First-principles data

According to PBEsol, a neutral Co-on-Mo antisite defect (Co_Mo) in tetragonal NiCoMo2 (I4/mmm, tetragonal) (32-atom cell) has an electronic DOS in a window of about ±0.4 eV centered on the Fermi energy of 0.973 states/eV per atom, a spin polarization ratio near the Fermi energy of 2.47 %, a M_tot per cell of 6.061 Bohr magnetons and a largest single-site spin moment (m_max) of 0.952 Bohr magnetons.
At the r2SCAN level, a neutral missing Si atom (V_Si) (site 1 of 3) in tetragonal GaRh3La2Si4 (P-4m2, tetragonal) (30-atom cell) shows an electronic DOS in a window of about ±0.4 eV centered on the Fermi energy of 0.519 states/eV per atom.
At the r2SCAN level, a neutral Zn-on-Hf antisite defect (Zn_Hf) in hexagonal Zn4AuHf (P6/mmm, hexagonal) (36-atom cell) shows an electronic DOS in a window of about ±0.4 eV centered on the Fermi energy of 0.308 states/eV per atom.
According to r2SCAN+rVV10+SOC, a substitutional Zn impurity at the In site (Zn_In) (next to 2 Ca, 8 In and 2 Rh) in orthorhombic In4RhCa (Pmma, orthorhombic) (1 in 16) has an electronic DOS in a window of about ±0.4 eV centered on the Fermi energy of 0.295 states/eV per atom.
At the r2SCAN+SOC level, a neutral missing Sr atom (V_Sr) in tetragonal Cu4Sr2GeAs3 (P-4m2, tetragonal) (30-atom cell) shows an electronic DOS in a window of about ±0.4 eV centered on the Fermi energy of 0.355 states/eV per atom.
According to PBEsol, triclinic Cu13Ni2 (P-1, triclinic) has an electronic DOS in a window of about ±0.4 eV centered on the Fermi energy of 0.428 states/eV per atom, a Voigt–Reuss–Hill shear modulus of 65.59 GPa, a Young's modulus (Voigt–Reuss–Hill average) of 175.2 GPa, an isotropic Poisson ratio (VRH) of 0.335, a longitudinal sound velocity vl (polycrystalline) of 5.316 km s⁻¹ and a polycrystalline transverse sound velocity of 2.646 km s⁻¹.
At the rev-vdW-DF2 level, La9Al3N2 (P-3m1) shows an electronic DOS in a window of about ±0.4 eV centered on the Fermi energy of 0.833 states/eV per atom.
According to HSE06, a neutral missing Ba atom (V_Ba) in monoclinic ReSrBa2O6 (C2/m, monoclinic) (30-atom cell) has an electronic DOS in a window of about ±0.4 eV centered on the Fermi energy of 0.306 states/eV per atom.
According to r2SCAN+D3(BJ)+SOC, monoclinic ZnAgPd3 (C2/m, monoclinic) has an electronic DOS in a window of about ±0.4 eV centered on the Fermi energy of 0.393 states/eV per atom.
According to PBEsol, CrIn2Se4 (Imma) has an electronic DOS in a window of about ±0.4 eV centered on the Fermi energy of 0.311 states/eV per atom, a spin polarization ratio near the Fermi energy of -2.20 % and a largest single-site spin moment (m_max) of 3.014 Bohr magnetons.
According to PBEsol, A15 SnV3 has an electronic DOS in a window of about ±0.4 eV centered on the Fermi energy of 1.377 states/eV per atom.
At the HISS level, a neutral missing Ir atom (V_Ir) (next to 6 Ir and 6 Ru) in tetragonal Ir5Ru4 (I4/mmm, tetragonal) (27-atom cell) shows an electronic DOS in a window of about ±0.4 eV centered on the Fermi energy of 0.666 states/eV per atom.
At the r2SCAN+D3(BJ)+SOC level, a neutral La interstitial (La_i) in tetragonal Al4Au3La2Ge (P-4m2, tetragonal) (30-atom cell) shows an electronic DOS in a window of about ±0.4 eV centered on the Fermi energy of 0.324 states/eV per atom.
At the PBEsol level, a substitutional Al impurity at the Ga site (Al_Ga) in hexagonal GaSc3O (P63/mmc, hexagonal) (1 in 6) shows an electronic DOS in a window of about ±0.4 eV centered on the Fermi energy of 0.793 states/eV per atom.
According to r2SCAN+SOC, a substitutional Hg impurity at the Au site (Hg_Au) (site 1 of 4) in tetragonal ZnAu9Mg2 (P4/mmm, tetragonal) (1 in 18) (remark: doubtful) has an electronic DOS in a window of about ±0.4 eV centered on the Fermi energy of 0.285 states/eV per atom.
At the HSE06 level, a substitutional Sb impurity at the Se site (Sb_Se) (next to 1 Ta and 2 W) in a sheet of WTaS2Se2 (1 in 12) shows an electronic DOS in a window of about ±0.4 eV centered on the Fermi energy of 0.278 states/eV per atom.
At the HSE06 level, a neutral Ta-on-Nb antisite defect (Ta_Nb) (site 1 of 2) in trigonal Nb2Ta3TiC3 (P3m1, trigonal) (36-atom cell) shows an electronic DOS in a window of about ±0.4 eV centered on the Fermi energy of 0.334 states/eV per atom.
At the N12 level, TiNbGaAl (Pmmm) shows an electronic DOS in a window of about ±0.4 eV centered on the Fermi energy of 0.587 states/eV per atom.
According to LDA, V substituting for Al in B2 NiAl (Pm-3m) (1 in 16) has an electronic DOS in a window of about ±0.4 eV centered on the Fermi energy of 0.546 states/eV per atom, a spin polarization ratio near the Fermi energy of 0.18 %, a M_tot per cell of 0.127 Bohr magnetons and a largest single-site spin moment (m_max) of 0.063 Bohr magnetons.
According to r2SCAN+rVV10, a neutral C interstitial (C_i) in cubic PbScBa2O6 (Fm-3m, cubic) (30-atom cell) (remark: doubtful: the average over energy may be far from the value at the Fermi level itself, and can even change the other way) has an electronic DOS in a window of about ±0.4 eV centered on the Fermi energy of 0.089 states/eV per atom.
At the HSE06 level, a neutral Ta vacancy in Ta3In (Pm-3n) (32-atom cell) shows an electronic DOS in a window of about ±0.4 eV centered on the Fermi energy of 0.870 states/eV per atom.
At the PBEsol level, tetragonal Co4TaSc3 (P4/mmm, tetragonal) shows an electronic DOS in a window of about ±0.4 eV centered on the Fermi energy of 0.730 states/eV per atom, a spin polarization ratio near the Fermi energy of 10.61 % and a largest single-site spin moment (m_max) of 0.556 Bohr magnetons.
At the PBEsol level, a neutral missing Nb atom (V_Nb) in hexagonal Zn3CuNb2 (P63/mmc, hexagonal) (36-atom cell) shows an electronic DOS in a window of about ±0.4 eV centered on the Fermi energy of 0.729 states/eV per atom.
At the vdW-DF3-opt1 level, a neutral H interstitial (H_i) in trigonal Pt4S4Se3Te (P3m1, trigonal) (36-atom cell) shows an electronic DOS in a window of about ±0.4 eV centered on the Fermi energy of 0.256 states/eV per atom.